First-principles data

- the Σ9 (114)[1-10] symmetric tilt grain boundary in rock-salt TaC: RPBE (remark: not checked against measurements) work of separation 2.54 J/m2
- isolated neutral Mg–Br diatomic system, lowest state found, φ defined by V(r) = (Z_1Z_2e²/4πε_0r)φ(r): scalar-relativistic r2SCAN (remark: not checked against measurements) φ(r = 2 Å) -0.000713, φ(r = 2.2 Å) -0.00109
- the reaction HCO* → CH* + O* on Mo(110): RPBE//rev-vdW-DF2 forward barrier E_a,fwd, referenced to the adsorbed reactant 0.33 eV
- the Σ59 (553)[1-10] symmetric tilt grain boundary in bcc W: r2SCAN (remark: not checked against measurements) W_sep referenced to bulk-cut surfaces after relaxation 4.98 J/m2, ideal work of cleavage of the bulk crystal on the GB planes 7.85 J/m2
- YAl₃N₄ (Cm, No. 8), antimony on the yttrium site, ordered structure, atoms exchanged with the bulk elements: HSE06 (remark: a hybrid suits this metal reservoir poorly; not checked against measurements) defect formation energy at mid-gap 3.50 eV, stable charge state q at midgap E_F 2 e, defect formation energy at the valence band maximum (q = +2) -0.24 eV, defect formation energy at the valence band maximum (q = +1) 2.38 eV, defect formation energy at the valence band maximum (q = 0) 5.12 eV
- SiO₂/4H-SiC (polar faces, model 2), C atom (bonded to 4 Si at 1.88 to 1.90 Å; 6.4 Å into the 4H-SiC from the interface at the Si face (0001) of 4H-SiC) in a stack: r2SCAN ΔSCF on HSE06 geometries (remark: atoms' shifts narrowly missed their lab check; one small model of the interface) C 1s binding energy shift relative to the average inside the 4H-SiC -0.01 eV
- gas-phase reaction CH2CHNCH2 → CH2CNCH2 + H: a collision-limit estimate on CCSD(T)//PBE0-D3(BJ) with Lindemann falloff (remark: not checked against measurements) upper bound on the rate constant as log10(k/s⁻¹), 300 °C, 100 Pa N₂ -20.3
- gaseous Mo(PF3)⁻, quartet, anion of: (trifluorophosphine)molybdenum: ωB97X-D3(BJ) (remark: a ground state's spin is unsure) interatomic distance d(Mo-P) 2.222 Å
- reaction TiBr₃(g) + e⁻ → TiBr₂⁻(g) + Br(g): CCSD(T)//ωB97X-D3(BJ) (remark: not checked against measurements; a ground state's spin is unsure) thermochemical threshold at 0 K 2.51 eV
- aqueous-phase [Hf(O₂)(OH)₃(H₂O)₂]−, pentagonal bipyramidal, singlet, ligand bound by 2 O; ligand, in any protonation state: peroxide: ωB97M-V/SMD//B3LYP-D4 with 12 explicit outer waters total outer-water charge (IAO) -0.39 e
- isolated neutral F–Zn diatomic system, lowest-lying state found, central collision (b = 0), energy in the centre-of-mass frame: scalar-relativistic Hartree-Fock (remark: not checked against measurements) r_min at 1 eV 1.412 Å, r_min at 3 eV 1.345 Å, r_min at 10 eV 1.211 Å, r_min at 30 eV 1.040 Å, r_min at 100 eV 0.811 Å, r_min at 300 eV 0.593 Å
- gas-phase reaction [Y(NMe2)3]2 → 2 Y(NMe2)3: PBE0-D3(BJ) (remark: not checked against measurements) Δ_dissH(298 K) 241.4 kJ mol⁻¹, molar reaction entropy Δ_rS_m at 298 K and 1 bar 192 J/(mol K)
- reaction of [MoO₃(OH)]⁻ with C₂H₆O₂ in water to give [MoO₃(C₂H₅O₂)]⁻ and H₂O, ligand, in any protonation state: ethylene glycol: PBE0-D3(BJ)/SMD//B3LYP-D4 with no outer waters (remark: not checked against measurements, and ωB97M-V/SMD's mean absolute error on binding constants is 8.1 log units) base-10 logarithm of the equilibrium constant at 25 °C -1.4
- polar Pca2₁ phase of ZrO₂ with 3.12 cat.% Y and F on 1.56% of anion sites, zero stress, one Zr₃₁YO₆₃F SQS supercell, best unconstrained minimum-energy path found for switching 32 f.u.: r2SCAN+rVV10 transition-state cell volume normalized per cation site 34.15 Å^3, computed energy gap (at the transition state) 4.66 eV
- amorphous HfO2 between TiN(001) electrodes, N atom (bonded to 6 Ti at 2.09 to 2.15 Å; 3.0 Å from the defect's centre; 2.1 Å into the electrode from the electrode's outer plane) at an N vacancy (4.2 Å into the electrode from the electrode's outer plane) in a stack: PBEsol ΔSCF on r2SCAN geometries (remark: atoms' shifts narrowly missed their lab check; one small model of the interface; the stack has a lower, rebuilt form) change in the same atom's N 1s binding energy on introducing the defect 0.05 eV, initial-state contribution to the N 1s core-level shift relative to the same atom without the defect 0.03 eV, final-state (screening) contribution to the N 1s binding energy shift relative to the same atom in the defect-free structure 0.02 eV
- single tungsten adatom on suspended monolayer InSe without defects, relaxed adsorption geometry: r2SCAN+rVV10 Q_B(W) 0.43 e, m_Hirshfeld(W) 4.52 Bohr magnetons, total spin moment M_tot 6 Bohr magnetons, minimum W–Se separation 2.73 Å
- gallium and vanadium co-doped tetragonal-phase Hf₀.₅Zr₀.₅O₂ (P42/nmc), at 9.38% and 9.38% of cation sites, respectively, zero stress, one Hf₁₃Zr₁₃Ga₃V₃O₆₄ special quasirandom structure (SQS): PBEsol (remark: not checked against measurements; the tetragonal cell is distorted, and is tetragonal only on average) shortest cell edge in the pseudocubic setting 5.019 Å, intermediate pseudo-cubic cell parameter 5.043 Å, longest pseudocubic axis 5.256 Å
- Ta(CO)₄ surface species on a TaSi₂(101̄2) slab with silicon termination: rev-vdW-DF2 (remark: the surface itself rearranges) minimum bond length from adsorbed-species tantalum to surface silicon 2.59 Å, d_min(Ta_ads-Ta_surf) 3.09 Å, minimum bond length from adsorbed-species carbon to surface silicon 1.90 Å, minimum bond length from adsorbed-species carbon to surface tantalum 2.18 Å, minimum bond length from adsorbed-species oxygen to surface tantalum 2.23 Å, longest Ta-C bond length in the adsorbate 2.44 Å
- amorphous In-Ga-Zn oxide (In:Ga:Zn = 10:1:1), O atom (bonded to 4 In; 2.66 Å from the defect) at interstitial H (charge -1; as H on metal; nearest metals In at 1.9 Å, In at 1.9 Å, In at 2.4 Å, Zn at 2.7 Å and In at 3.0 Å): LAK on r2SCAN geometries (remark: such values missed their lab check; a learned potential made the glass; usually not the lowest form at this charge) C_Q(¹⁷O) -2.07 MHz
- B_Al–O_N pair at the 180° (112̄0) domain wall in wurtzite AlN, inversion domain boundary of armchair type, boundary area per complex 107 Å², charge state +1, constituents at (0.333, 0.667, 0) and (-0.333, 0.333, 0) in the nonpolar reference structure: r2SCAN+rVV10 shortest boron bond at the most stable domain-wall position 1.51 Å, B Bader charge at the energetically favored wall site 2.27 e, shortest oxygen bond at the most stable domain-wall position 1.80 Å, O Bader charge at the energetically favored wall site -1.75 e, distance from B to its nearest bonded neighbor in the preferred domain 1.53 Å, Bader charge of B in its preferred domain 2.26 e
- reaction TeO₂Br₂(g) + e⁻ → TeO₂Br⁻(g) + Br(g): CCSD(T)//ωB97X-D3(BJ) (remark: not checked against measurements) thermochemical threshold at 0 K -2.70 eV
- polar orthorhombic (Pca21) Hf₀.₅Zr₀.₅O₂ with La on 3.12% of the cation sites and Ta on 3.12% of the cation sites, fully relaxed, one Hf₁₅Zr₁₅LaTaO₆₄ SQS, uniform switching through the tetragonal P4_2/nmc structure: r2SCAN (remark: the same calculation in r2SCAN+rVV10 missed its lab check; real films switch at far lower fields) intrinsic coercive field for forward switching, from the steepest slope of the energy path 17.7 MV/cm, intrinsic coercive field for backward switching, from the steepest slope of the energy path 12.7 MV/cm
- near-interfacial V_O defect with one H atom added, a-SiO₂ on a-InGaZnO₄, model #2, in the amorphous SiO₂, 5.7 Å away from interface 2: HSE06 (remark: one site in one model; not checked against measurements) energy required to remove the H atom to a free neutral atom at fixed defect charge +1 4.19 eV, energy required to remove the H atom to a free neutral atom at fixed defect charge 0 2.68 eV, hydrogen binding energy (positive when bound, relative to the free atom) for E_F at the bottom of the conduction band of amorphous InGaZnO₄ 3.91 eV
- reaction Pt(CH3)2(cod)(g) + 2 SiH3Cl(g) → PtSi(s) + SiCl2(g) + 4 C2H2(g) + 5 H2(g) + 2 CH3(g), cod: 1,5-cyclooctadiene: ωB97M(2) with measured sublimation enthalpies and rev-vdW-DF2's formation energy of the solid (remark: the same calculation in ωB97M-V missed its lab check) ΔH_rxn(298 K) 11.61 eV
- CH₃NH₂* → CH₃NH* + H* on Al/Sc-terminated Al₃Sc(111): r2SCAN+rVV10//rev-vdW-DF2 (remark: the same calculation in rev-vdW-DF2 missed its lab check) forward barrier E_a,fwd, referenced to the adsorbed reactant 1.28 eV, E_TS − E(gas-phase reactant) 0.05 eV
- amorphous InGaZnO₄ with 6.9 OH groups/nm², Al atom (in CH3Al; bonded to C, and to 3 O of the surface) of the adsorbed product of the step O-H* + O-AlMe2* → (O)2AlMe* + CH4 (earlier: AlMe3 monomer binds at O-H and loses Me as CH4), surface coverage 0.86 nm⁻²: r2SCAN ΔSCF on r2SCAN+rVV10 geometries (remark: its lab check passed, but had no case like this; one small patch, and a learned potential made the glass; the surface is metastable, as it has a lower form; its calibration, in a metal, may not carry over; the product may have lower forms) Al 2p3/2 XPS peak position on a binding-energy scale zeroed at the adsorbate-free surface's vacuum level and calibrated with one measured line 78.18 eV
- O-covered Ir(111) (0.25 ML, fcc sites, 2×2), surface O atom (bonded to S of the adsorbate; 1.5 Å above the adsorbate-free surface's top heavy atom) beside reacted SF4 (split into F2OS (with O from the slab, on Ir) and 2 × F (on Ir)), surface coverage 0.98 nm⁻²: PBEsol ΔSCF on r2SCAN+rVV10 geometries (remark: its lab check passed, but had no case like this; other products may be lower) O 1s binding energy (referenced to the Fermi level, calibrated to one measured line) 531.24 eV
- wurtzite Al0.67Sc0.33N with Y on 4.17% of the cation sites, stress-free, one quasi-random Al30Sc16Y2N48 cell, single domain: r2SCAN (remark: the same calculation in r2SCAN+rVV10 missed its lab check) piezo coefficient d33 23.8 pm/V, piezo coefficient d31 -8.6 pm/V, piezo coefficient d15 -2.3 pm/V, substrate-clamped piezoelectric response d33,f along c 12.57 pm/V
- amorphous TiO₂ with 4.1 OH/nm², reaction O-H* + Ru(EtCp)2 → O-Ru(EtCp)* + EtCpH (Ru(EtCp)2 = bis(ethylcyclopentadienyl)ruthenium) at a full inhibitor layer of trimethoxy(propyl)silane (bound by Si(nPr)(OMe)3 + H* → SiC5H13O2* + CH4O; 2.0 per nm²), less one molecule per cell,, 1.46 nm² periodic slab, gas held at 10 Pa: transition-state theory on HSE06-D3(BJ)//r2SCAN+rVV10 (remark: not checked against measurements; one patch of a glass that a learned potential made; with estimated vibrations) Arrhenius activation energy for reaction from the adsorbed state (250 °C) 1.91 eV, common logarithm of the forward reaction rate coefficient (per second, from the adsorbed state) at 250 °C -5.3, log10 of the rate constant of the reverse reaction in s⁻¹ at 250 °C 5.8, Arrhenius-form activation energy for release of the gaseous product from the surface at 250 °C 1.59 eV, log10(k_des/s⁻¹) of the gaseous product at 250 °C 3.0, log10 of the gross forward rate per site in s⁻¹ at 250 °C, not corrected for the reverse reaction -10.0
- amorphous InGaZnO_x (In/Ga/Zn molar ratio 4/2/3), O atom (bonded to 1 In and 3 Zn at 1.96 to 2.18 Å), quenched, defect-free, sample ID 6: r2SCAN (remark: such values missed their lab check; a learned potential made the glass) C_Q(¹⁷O) 1.34 MHz, EFG tensor asymmetry 0.73
- gaseous SnF3, name: tin trifluoride: ωB97X-D3(BJ) charge on the Sn atom from Hirshfeld population analysis (HPA) 0.81 e, net charge on each F atom from Hirshfeld population analysis -0.27 e, Hirshfeld spin on Sn 0.67, Hirshfeld N_α − N_β for each F atom 0.11
- zinc-blende AlP, tin on the phosphorus site: HSE06 nearest-neighbor Sn-Al distance (charge state +2) 2.59 Å, off-center displacement of Sn (charge state +2) 0.23 Å, nearest-neighbor Sn-Al distance (charge state +1) 2.58 Å, off-center displacement of Sn (charge state +1) 0.10 Å